We ran r2SCAN meta-GGA on Na3CdNi2F9 [P4/mmm] and found that its highest spin magnetic moment among all atomic sites is 1.770 Bohr magnetons. We ran r2SCAN meta-GGA on HgFeBO4 [Ccc2] and found that its highest spin magnetic moment among all atomic sites is 3.980 Bohr magnetons.